{"compound": "interstitial oxygen in amorphous indium zinc oxide (In:Zn = 1:3)", "system": "site whose q = 0 relaxed structure is a peroxide, cation distances 1.98 Å (Zn) and 2.00 Å (Zn) for one O, 1.99 Å (Zn) and 2.14 Å (In) for the other", "method": "r2SCAN", "remark": "a learned potential made the glass; not checked against measurements, and a related check on crystals missed; the RPA puts such levels lower in energy; one site in one model; includes a lasting rearrangement of the glass", "(0/2-) defect level below the bottom of the conduction band [eV]": 0.44}
{"compound": "MgSiO₃ in the amorphous state", "system": "one Kr atom", "method": "rev-vdW-DF2 on r2SCAN+rVV10 geometries", "remark": "not checked against measurements; a learned potential made the glass; in some cells a lower path may be missing, or counted from a lower form of the glass, or one of the path's saddles is unconfirmed, so the barrier may be too low", "gas permeation barrier, taken as the maximum insertion energy along the easiest path through the glass with respect to the free gas (median of 5 supercells) [eV]": 4.32, "median of ETS − E_min for diffusion over 5 cells (TS: highest point of the easiest path through the glass, min: lowest-energy site) [eV]": 3.59}